[ωB97M-V//ωB97X-D3(BJ)] reaction of Co(CH2CHCH2)(CO)3 with CH3OH to form Co(CH3O)(CO)3 and CH3CHCH2 in the gas phase (remark: this method missed its lab check on transition metals' reaction enthalpies): reaction enthalpy at 298 K = 24.8 kJ/mol, Gibbs energy of reaction at 100 °C and 1 bar = -1.9 kJ/mol, Gibbs energy of reaction at 200 °C and 1 bar = -8.3 kJ/mol, Gibbs energy of reaction at 300 °C and 1 bar = -14.5 kJ/mol, Gibbs energy of reaction at 400 °C and 1 bar = -20.7 kJ/mol